Formula	Space group	System	Theory	Remark	Result
AlB₂N₃	P6₃mc	-	DD-RSH-CAM	-	calculated VBM–CBM gap 6.07 eV
SrPt₂Hg₃	P6/mmm	-	HSE06	-	V/N 22.7 Å^3/atom
SrCu2Se2	I4/mmm	on the lattice of SrCu2S2	PBEsol0	-	calculated VBM–CBM gap 2.02 eV
K₆B₂As₃P	P1	-	PBEsol	-	average electron effective mass 0.57 mₑ
Ca2MgPAs	Cmc21	-	r²SCAN	-	V/N 24.6 Å^3/atom
Zr2TiN	Immm	-	LAK	doubtful: it includes the strain energy of another functional's geometry	ΔH_f -0.98 eV/atom
CuAgCd₂Ga₂Se₆	P1	-	HSE06	-	average electron effective mass 0.10 mₑ
SrLaPt₂Zn₂	P3̄m1	-	PET-OMat-S (machine-learned potential)	without LO-TO splitting	highest Γ-point phonon frequency 179 cm^-1
Si2CGe	I-42d	-	mBEEF	doubtful: it includes the strain energy of another functional's geometry	ΔH_f 0.11 eV/atom
Li3Zr3PdPt2Ga3	Imm2	-	PET-OMat-S+D3(BJ) (machine-learned potential)	-	isotropic shear modulus μ (Hill approximation) 66.87 GPa; E_VRH 172.2 GPa; max. Γ phonon freq. (computed cell) 415.9 cm^-1; energy relative to the composition-weighted average of LiZrPtGa and LiZrPdGa in their F4̄3m forms -0.213 meV per atom; Poisson's ratio (Hill) 0.288; v_L (polycrystal) 4.986 km s⁻¹
Zr₂N₂O	I4/mmm	(001) biaxial strain, ε = -0.8%	HSE06	-	calculated VBM–CBM gap 2.75 eV
MnP-type ZrTe	-	-	optB88-vdW	-	ΔH_f -0.96 eV/atom
CaSF	C2/m	-	HSE06	-	calculated VBM–CBM gap 3.14 eV
SbOF	Pna2₁	-	revPBE0	-	calculated VBM–CBM gap 5.50 eV
ordered Hf₀.₅Ti₀.₅Ag	P4mm	-	WC	-	ΔH_f -0.11 eV/atom
Rb₂LiRhBr₆	P3̄m1	uniaxially strained by +1% along [112̄0]	PBEsol	without LO-TO splitting	highest Γ-point phonon frequency 291 cm^-1